Calculations on thermal ALD of RuAl on Al-terminated RuAl(100) from RuCl4, then Al(C2H5)3 (doses: 10 Pa for 2 s then 100 Pa for 10 s, with 5 s purges) with a mean-field microkinetic model on rev-vdW-DF2 (worse than guessing on published processes) (remark: this model missed its lab check; growth from the precursor alone may be false; no growth of RuAl; that may be false, as this functional puts deposition too far uphill) yield a net Al GPC at 100 °C of 0.00 atoms/nm² and a net Ru GPC at 100 °C of 0.00 atoms/nm².